| Compound | Symmetry | Case | Method | Result |
|---|---|---|---|---|
| intermetallic CaZnGa₃ | I4̄m2 | - | r²SCAN | Tc (μ* = 0.10) 0.15 K; Tc (μ* = 0.16) 0.00 K |
| barium copper tungsten oxide Ba₂CuWO₆ | I4/mmm | at 300 K | r²SCAN | upper cut-off frequency enclosing 50% of the integrated spectral thermal conductivity κ(ω) for 100 nm grains 96 cm^-1; upper cut-off frequency enclosing 90% of the integrated spectral thermal conductivity κ(ω) for 100 nm grains 340 cm^-1 |